Relaxed structures from a DFT study of the ligand transfer F* + SiCl3(CH3) → Cl* + SiFCl2(CH3), which hands Cl to a top Sn atom (originally bonded to 6 F) on SnF4(001)

They can include metastable forms and reference structures, such as a clean host or a free molecule. Learned potentials proposed many of the starting structures, and made any amorphous part.

A slab (CCl3F120H3SiSn30), relaxed in r2SCAN+rVV10 with the first 40 atoms held:
158
Lattice="12.8433 0 0 0.0001 12.8432 0 0 0 30" pbc="T T F"
F 6.421 -0.001 6
F 2.568 1.284 6
F 11.558 2.568 6
F 7.705 3.852 6
F 3.853 5.136 6
F 0 6.421 6
F 8.99 7.705 6
F 5.137 8.99 6
F 1.284 10.274 6
F 10.274 11.558 6
Sn 6.421 -0.001 7.871
F 4.495 0.642 7.851
F 10.916 0.641 7.852
Sn 2.568 1.284 7.872
F 0.641 1.926 7.852
F 7.064 1.926 7.851
Sn 11.558 2.568 7.872
F 3.21 3.21 7.852
F 9.632 3.211 7.852
Sn 7.705 3.852 7.872
F 5.779 4.495 7.852
F 12.201 4.494 7.852
Sn 3.852 5.137 7.872
F 1.926 5.779 7.852
F 8.348 5.779 7.852
Sn -0.001 6.421 7.871
F 4.495 7.063 7.851
F 10.916 7.063 7.852
Sn 8.99 7.705 7.872
F 0.642 8.347 7.852
F 7.063 8.348 7.852
Sn 5.137 8.989 7.872
F 3.21 9.632 7.852
F 9.633 9.632 7.852
Sn 1.284 10.274 7.872
F 5.779 10.916 7.852
F 12.201 10.916 7.852
Sn 10.274 11.558 7.872
F 1.927 12.2 7.852
F 8.348 12.2 7.852
F 0 -0.001 9.813
F 6.421 -0.001 9.761
F 2.568 1.283 9.761
F 8.991 1.284 9.815
F 5.137 2.569 9.817
F 11.559 2.568 9.761
F 1.284 3.853 9.815
F 7.706 3.852 9.761
F 3.852 5.137 9.761
F 10.275 5.137 9.816
F 0 6.421 9.761
F 6.422 6.422 9.818
F 2.569 7.706 9.817
F 8.99 7.705 9.761
F 5.137 8.99 9.761
F 11.56 8.989 9.816
F 1.284 10.274 9.761
F 7.706 10.273 9.814
F 3.853 11.557 9.815
F 10.274 11.558 9.761
Sn 0 -0.001 11.703
F 4.496 0.642 11.703
F 10.917 0.642 11.705
Sn 8.99 1.284 11.705
F 0.643 1.926 11.704
F 7.065 1.928 11.703
Sn 5.138 2.568 11.707
F 3.212 3.213 11.705
F 9.63 3.211 11.706
Sn 1.285 3.853 11.705
F 5.78 4.494 11.706
F 12.202 4.495 11.706
Sn 10.275 5.137 11.706
F 1.928 5.779 11.707
F 8.348 5.777 11.707
Sn 6.422 6.421 11.708
F 4.495 7.061 11.706
F 10.917 7.063 11.705
Sn 2.569 7.706 11.707
F 0.643 8.346 11.706
F 7.064 8.347 11.708
Sn 11.56 8.989 11.706
F 3.212 9.632 11.707
F 9.633 9.631 11.704
Sn 7.707 10.274 11.704
F 5.78 10.915 11.706
F 12.203 10.916 11.705
Sn 3.854 11.558 11.704
F 1.927 12.2 11.705
F 8.348 12.201 11.703
F 0.002 0.001 13.593
F 6.423 0.013 13.642
F 2.578 1.291 13.641
F 8.988 1.284 13.594
F 5.138 2.569 13.598
F 11.557 2.57 13.644
F 1.287 3.852 13.595
F 10.273 5.136 13.596
F 6.422 6.418 13.598
F 12.841 6.424 13.65
F 2.57 7.701 13.597
F 11.558 8.989 13.595
F 1.287 10.266 13.649
F 7.707 10.277 13.594
F 3.856 11.562 13.594
F 10.275 11.557 13.644
F 7.694 3.848 13.658
F 3.864 5.131 13.656
F 8.992 7.704 13.65
F 5.136 8.981 13.65
Sn 2.567 1.283 15.53
F 0.643 1.93 15.546
Sn 11.559 2.568 15.534
Sn 7.707 3.853 15.547
Sn 3.853 5.137 15.545
F 1.927 5.776 15.549
Sn 0 6.421 15.54
Sn 8.991 7.706 15.54
Sn 5.139 8.99 15.54
Sn 1.287 10.274 15.539
F 5.779 10.917 15.537
Sn 10.279 11.558 15.534
F 1.93 12.2 15.54
Sn 6.426 12.84 15.531
F 4.499 0.647 15.569
F 10.92 0.641 15.55
F 7.061 1.927 15.583
F 3.216 3.209 15.574
F 9.63 3.206 15.554
F 5.779 4.491 15.591
F 12.198 4.495 15.555
F 8.347 5.779 15.558
F 4.5 7.061 15.567
F 10.917 7.063 15.563
F 0.642 8.347 15.565
F 7.066 8.348 15.557
F 3.212 9.628 15.558
F 9.632 9.632 15.556
F 12.204 10.915 15.55
F 8.353 12.204 15.552
F 2.551 1.271 17.402
F 11.558 2.567 17.405
F 7.734 3.862 17.421
F 3.831 5.158 17.417
F 0.008 6.413 17.41
F 8.988 7.705 17.411
F 5.144 9.001 17.409
F 1.289 10.287 17.408
F 10.286 11.557 17.404
F 6.424 12.816 17.403
H 4.927 1.848 18.227
H 4.375 3.326 19.049
C 5.076 2.491 19.095
H 6.095 2.879 19.085
Si 4.784 1.509 20.622
Cl 2.879 0.784 20.66
Cl 6.069 12.772 20.722
Cl 5.064 2.678 22.268

A slab (CCl3F120H3SiSn30), relaxed in r2SCAN+rVV10 with the first 40 atoms held:
158
Lattice="12.8433 0 0 0.0001 12.8432 0 0 0 30" pbc="T T F"
F 6.421 -0.001 6
F 2.568 1.284 6
F 11.558 2.568 6
F 7.705 3.852 6
F 3.853 5.136 6
F 0 6.421 6
F 8.99 7.705 6
F 5.137 8.99 6
F 1.284 10.274 6
F 10.274 11.558 6
Sn 6.421 -0.001 7.871
F 4.495 0.642 7.851
F 10.916 0.641 7.852
Sn 2.568 1.284 7.872
F 0.641 1.926 7.852
F 7.064 1.926 7.851
Sn 11.558 2.568 7.872
F 3.21 3.21 7.852
F 9.632 3.211 7.852
Sn 7.705 3.852 7.872
F 5.779 4.495 7.852
F 12.201 4.494 7.852
Sn 3.852 5.137 7.872
F 1.926 5.779 7.852
F 8.348 5.779 7.852
Sn -0.001 6.421 7.871
F 4.495 7.063 7.851
F 10.916 7.063 7.852
Sn 8.99 7.705 7.872
F 0.642 8.347 7.852
F 7.063 8.348 7.852
Sn 5.137 8.989 7.872
F 3.21 9.632 7.852
F 9.633 9.632 7.852
Sn 1.284 10.274 7.872
F 5.779 10.916 7.852
F 12.201 10.916 7.852
Sn 10.274 11.558 7.872
F 1.927 12.2 7.852
F 8.348 12.2 7.852
F 6.42 0 9.761
F 2.569 1.283 9.761
F 8.989 1.283 9.812
F 5.138 2.567 9.808
F 11.558 2.567 9.761
F 1.284 3.854 9.81
F 7.705 3.852 9.762
F 3.854 5.137 9.761
F 10.273 5.137 9.812
F 6.422 6.424 9.818
F 12.842 6.422 9.761
F 2.569 7.705 9.812
F 8.991 7.705 9.761
F 5.136 8.989 9.761
F 11.558 8.99 9.814
F 1.284 10.273 9.762
F 7.706 10.272 9.835
F 3.854 11.558 9.814
F 10.275 11.558 9.761
F -0.001 12.839 9.807
Sn 0 -0.001 11.696
F 4.502 0.639 11.707
F 10.914 0.635 11.703
Sn 8.99 1.283 11.701
F 0.638 1.926 11.693
F 7.061 1.918 11.706
Sn 5.137 2.569 11.697
F 3.21 3.208 11.696
F 9.632 3.21 11.699
Sn 1.284 3.852 11.7
F 5.779 4.495 11.7
F 12.202 4.498 11.698
Sn 10.274 5.136 11.702
F 1.928 5.777 11.7
F 8.352 5.789 11.707
Sn 6.422 6.422 11.708
F 4.498 7.069 11.71
F 10.91 7.065 11.708
Sn 2.568 7.705 11.701
F 0.641 8.345 11.701
F 7.063 8.348 11.716
Sn 11.558 8.989 11.704
F 3.221 9.628 11.705
F 9.631 9.628 11.712
Sn 7.706 10.274 11.726
F 5.779 10.914 11.71
F 12.192 10.918 11.708
Sn 3.854 11.557 11.704
F 1.926 12.2 11.699
F 8.347 12.2 11.707
F 12.837 0.001 13.586
F 2.55 1.292 13.627
F 8.993 1.287 13.591
F 5.138 2.564 13.587
F 11.568 2.58 13.633
F 1.283 3.85 13.59
F 7.708 3.863 13.625
F 3.85 5.124 13.635
F 10.275 5.14 13.592
F 0.006 6.411 13.641
F 6.42 6.421 13.597
F 2.573 7.704 13.591
F 11.558 8.986 13.593
F 1.294 10.266 13.621
F 7.707 10.274 13.618
F 3.852 11.558 13.593
F 8.969 7.735 13.688
F 5.175 9.015 13.685
F 10.218 11.541 13.667
F 6.452 12.787 13.671
F 4.485 0.628 15.496
F 10.906 0.645 15.513
Sn 2.566 1.281 15.517
F 7.076 1.922 15.499
Sn 11.557 2.566 15.522
F 9.636 3.22 15.538
Sn 7.705 3.848 15.515
F 5.779 4.484 15.548
Sn 3.854 5.133 15.525
Sn 0.002 6.418 15.53
F 4.498 7.055 15.524
F 10.924 7.068 15.536
F 0.656 8.34 15.543
F 3.211 9.647 15.541
Sn 1.281 10.272 15.512
F 12.197 10.899 15.491
F 1.91 12.203 15.534
Sn 6.417 0 15.559
F 0.64 1.929 15.56
F 3.212 3.206 15.552
F 12.2 4.491 15.567
F 1.926 5.77 15.554
F 8.335 5.774 15.55
Sn 8.992 7.701 15.576
F 7.066 8.353 15.646
Sn 5.133 8.987 15.573
F 9.635 9.633 15.636
Sn 10.276 11.556 15.555
F 5.777 10.92 15.652
F 8.356 12.226 15.663
F 6.32 0.176 17.422
F 2.585 1.267 17.389
F 11.532 2.537 17.395
F 7.704 3.808 17.388
F 3.861 5.14 17.397
F 0 6.424 17.402
F 9.047 7.599 17.442
F 5.029 8.92 17.438
F 1.264 10.284 17.383
F 10.453 11.62 17.42
Cl 7.707 10.341 18.371
H 9.585 0.345 19.035
H 7.871 0.825 19.153
C 8.692 0.315 19.659
Si 8.233 11.423 20.044
H 8.903 0.837 20.594
Cl 9.785 10.438 20.915
Cl 6.625 11.369 21.291

A slab (CCl3F120H3SiSn30), relaxed in r2SCAN+rVV10 with the first 40 atoms held:
158
Lattice="12.8433 0 0 0.0001 12.8432 0 0 0 30" pbc="T T F"
F 6.421 -0.001 6
F 2.568 1.284 6
F 11.558 2.568 6
F 7.705 3.852 6
F 3.853 5.136 6
F 0 6.421 6
F 8.99 7.705 6
F 5.137 8.99 6
F 1.284 10.274 6
F 10.274 11.558 6
Sn 6.421 -0.001 7.871
F 4.495 0.642 7.851
F 10.916 0.641 7.852
Sn 2.568 1.284 7.872
F 0.641 1.926 7.852
F 7.064 1.926 7.851
Sn 11.558 2.568 7.872
F 3.21 3.21 7.852
F 9.632 3.211 7.852
Sn 7.705 3.852 7.872
F 5.779 4.495 7.852
F 12.201 4.494 7.852
Sn 3.852 5.137 7.872
F 1.926 5.779 7.852
F 8.348 5.779 7.852
Sn -0.001 6.421 7.871
F 4.495 7.063 7.851
F 10.916 7.063 7.852
Sn 8.99 7.705 7.872
F 0.642 8.347 7.852
F 7.063 8.348 7.852
Sn 5.137 8.989 7.872
F 3.21 9.632 7.852
F 9.633 9.632 7.852
Sn 1.284 10.274 7.872
F 5.779 10.916 7.852
F 12.201 10.916 7.852
Sn 10.274 11.558 7.872
F 1.927 12.2 7.852
F 8.348 12.2 7.852
F 0 0.002 9.809
F 6.421 -0.001 9.761
F 2.567 1.283 9.761
F 8.989 1.285 9.815
F 5.137 2.57 9.834
F 11.558 2.568 9.762
F 1.284 3.851 9.817
F 7.706 3.853 9.761
F 3.851 5.137 9.761
F 10.273 5.136 9.814
F 0 6.42 9.761
F 6.421 6.418 9.819
F 2.569 7.704 9.812
F 8.989 7.704 9.761
F 5.137 8.989 9.762
F 11.558 8.989 9.812
F 1.285 10.275 9.761
F 7.705 10.274 9.808
F 3.853 11.559 9.81
F 10.273 11.559 9.761
Sn 12.841 -0.001 11.699
F 4.492 0.642 11.706
F 10.916 0.642 11.701
Sn 8.988 1.284 11.705
F 0.649 1.923 11.709
F 7.064 1.93 11.71
Sn 5.136 2.568 11.726
F 3.212 3.214 11.712
F 9.622 3.214 11.709
Sn 1.284 3.852 11.706
F 5.779 4.493 11.716
F 12.201 4.496 11.704
Sn 10.274 5.137 11.704
F 1.931 5.777 11.709
F 8.344 5.771 11.712
Sn 6.42 6.42 11.709
F 4.49 7.052 11.707
F 10.912 7.064 11.701
Sn 2.568 7.705 11.701
F 0.64 8.343 11.698
F 7.064 8.346 11.701
Sn 11.558 8.989 11.702
F 3.209 9.632 11.699
F 9.632 9.633 11.698
Sn 7.705 10.273 11.698
F 5.781 10.923 11.704
F 12.202 10.915 11.695
Sn 3.852 11.559 11.699
F 1.927 12.206 11.705
F 8.342 12.202 11.706
F 8.989 1.281 13.594
F 5.135 2.565 13.617
F 11.554 2.571 13.628
F 1.285 3.856 13.596
F 10.269 5.138 13.594
F 6.42 6.421 13.599
F 12.833 6.431 13.642
F 2.568 7.7 13.591
F 8.991 7.716 13.641
F 5.136 8.976 13.621
F 11.557 8.99 13.592
F 1.268 10.257 13.63
F 7.704 10.279 13.587
F 10.29 11.55 13.634
F 3.851 11.557 13.588
F 0.004 12.841 13.588
F 6.398 0.051 13.657
F 2.614 1.31 13.671
F 7.664 3.831 13.691
F 3.874 5.1 13.686
Sn 6.423 -0.001 15.545
F 10.927 0.638 15.541
F 0.643 1.939 15.514
Sn 11.559 2.568 15.519
F 9.633 3.199 15.535
F 12.191 4.498 15.547
F 1.92 5.777 15.531
F 8.336 5.787 15.532
Sn 12.839 6.422 15.532
F 4.511 7.065 15.548
Sn 8.987 7.708 15.531
Sn 5.135 8.993 15.511
F 3.204 9.617 15.528
Sn 1.283 10.274 15.52
F 5.762 10.921 15.491
Sn 10.274 11.56 15.524
F 1.936 12.192 15.5
F 8.352 12.208 15.507
F 4.49 0.628 15.642
Sn 2.565 1.282 15.559
F 7.071 1.919 15.647
Sn 7.708 3.853 15.58
Sn 3.849 5.14 15.574
F 10.913 7.066 15.561
F 0.636 8.351 15.568
F 7.063 8.361 15.552
F 9.632 9.633 15.556
F 12.201 10.914 15.566
F 3.204 3.208 15.651
F 5.774 4.485 15.654
F 2.415 1.189 17.424
F 11.572 2.561 17.391
F 7.827 3.914 17.444
F 3.791 5.246 17.44
F 0.006 6.413 17.404
F 8.98 7.703 17.403
F 5.128 9.04 17.384
F 1.316 10.304 17.393
F 10.255 11.573 17.396
F 6.483 12.679 17.411
Cl 5.105 2.559 18.425
H 4.61 12.046 18.903
H 3.165 0.007 19.561
C 4.209 12.601 19.751
Si 5.181 1.287 20.044
Cl 7.138 0.883 20.42
H 4.265 11.966 20.638
Cl 4.417 2.322 21.623
